First-principles data

Crystal  Symmetry  Theory  Result
Li2S  P63/mmc  r2SCAN  shear modulus of elasticity 19 GPa; modulus of elasticity in tension 49 GPa
Li<sub>2</sub>MgH<sub>4</sub>  Cmmm  r2SCAN  bulk modulus B 29 GPa